DFT results

formula & space group & functional & result \\
\hline
Y8C3Se4S & R-3m & r2SCAN meta-GGA & mean Bader charge (Y) 1.81 e; mean Bader charge (C) -2.34 e; mean Bader charge (Se) -1.46 e; mean Bader charge (S) -1.61 e \\
TaTi4Bi7O21 & C2 & r2SCAN meta-GGA & mean Bader charge (Bi) 2.00 e; mean Bader charge (Ti) 2.32 e; mean Bader charge (Ta) 2.98 e; mean Bader charge (O) -1.25 e \\
Na2GaAlTe4 & I-4 & r2SCAN+rVV10 & mean Bader charge (Na) 0.85 e; mean Bader charge (Ga) 0.75 e; mean Bader charge (Al) 2.02 e; mean Bader charge (Te) -1.12 e \\
marcasite-type RuTe2 & - & r2SCAN meta-GGA & mean Bader charge (Ru) -0.05 e; mean Bader charge (Te) 0.03 e \\
Hf3Ag5 & P4/mmm & r2SCAN meta-GGA & mean Bader charge (Hf) 0.45 e; mean Bader charge (Ag) -0.27 e \\
PdFrIO6 & P312 & r2SCAN meta-GGA & mean Bader charge (Fr) 0.95 e; mean Bader charge (Pd) 1.52 e; mean Bader charge (I) 3.51 e; mean Bader charge (O) -1.00 e \\
Np3MgK2O12 & P-1 & r2SCAN+U & mean Bader charge (K) 0.92 e; mean Bader charge (Mg) 1.78 e; mean Bader charge (Np) 2.94 e; mean Bader charge (O) -1.04 e \\
C13H17BrO3 & P21 & r2SCAN+rVV10 & mean Bader charge (C) 0.09 e; mean Bader charge (H) 0.14 e; mean Bader charge (O) -1.18 e; mean Bader charge (Br) -0.11 e \\
Fe2Rh2Pt5 & Fmmm & r2SCAN meta-GGA & mean Bader charge (Fe) 0.95 e; mean Bader charge (Rh) 0.03 e; mean Bader charge (Pt) -0.39 e \\
Be3Co4B & P4/mmm & r2SCAN meta-GGA & mean Bader charge (Co) -1.14 e; mean Bader charge (Be) 1.57 e; mean Bader charge (B) -0.15 e \\
MoPaBiO6 & P-31c & r2SCAN meta-GGA & mean Bader charge (Bi) 2.03 e; mean Bader charge (Pa) 2.91 e; mean Bader charge (Mo) 2.30 e; mean Bader charge (O) -1.21 e \\
NaLi3TiS4 & P-43m & r2SCAN meta-GGA & mean Bader charge (Na) 0.89 e; mean Bader charge (Li) 0.88 e; mean Bader charge (Ti) 1.76 e; mean Bader charge (S) -1.32 e \\
In6SrBa & P-6m2 & r2SCAN meta-GGA & mean Bader charge (Ba) 1.17 e; mean Bader charge (Sr) 1.36 e; mean Bader charge (In) -0.42 e \\
ZnFeCa2N & P4/mmm & r2SCAN meta-GGA & mean Bader charge (Ca) 1.34 e; mean Bader charge (Fe) 0.18 e; mean Bader charge (Zn) -1.17 e; mean Bader charge (N) -1.70 e \\
Ni13Cr2 & P-1 & r2SCAN meta-GGA & mean Bader charge (Cr) 0.84 e; mean Bader charge (Ni) -0.13 e \\
CuY2Ca & P4/mmm & r2SCAN meta-GGA & mean Bader charge (Ca) 1.09 e; mean Bader charge (Y) 0.54 e; mean Bader charge (Cu) -2.17 e \\
Pd2LaGeP & I4mm & r2SCAN meta-GGA & mean Bader charge (La) 1.61 e; mean Bader charge (Pd) -0.41 e; mean Bader charge (Ge) -0.06 e; mean Bader charge (P) -0.72 e \\
Sr2CmRuO6 & P2_1/c & r2SCAN meta-GGA & mean Bader charge (Sr) 1.62 e; mean Bader charge (Cm) 2.08 e; mean Bader charge (Ru) 2.10 e; mean Bader charge (O) -1.24 e \\
MnFeP2 & P21/m & r2SCAN meta-GGA & mean Bader charge (Mn) 0.70 e; mean Bader charge (Fe) 0.43 e; mean Bader charge (P) -0.57 e \\
C26H28O4 & P-1 & r2SCAN+rVV10 & mean Bader charge (C) 0.12 e; mean Bader charge (H) 0.05 e; mean Bader charge (O) -1.10 e \\
NbTlH2Cl8 & P-1 & r2SCAN+rVV10 & mean Bader charge (Tl) 0.82 e; mean Bader charge (Nb) 2.46 e; mean Bader charge (H) 0.36 e; mean Bader charge (Cl) -0.50 e \\
La2Mg4RhPd & Amm2 & r2SCAN meta-GGA & mean Bader charge (La) 1.16 e; mean Bader charge (Mg) 0.98 e; mean Bader charge (Rh) -3.29 e; mean Bader charge (Pd) -2.94 e \\
Zn5Mo & Cmmm & r2SCAN meta-GGA & mean Bader charge (Mo) 0.21 e; mean Bader charge (Zn) -0.04 e \\
CaAg10Zn2 & Fmmm & r2SCAN meta-GGA & mean Bader charge (Ca) 1.46 e; mean Bader charge (Ag) -0.18 e; mean Bader charge (Zn) 0.18 e \\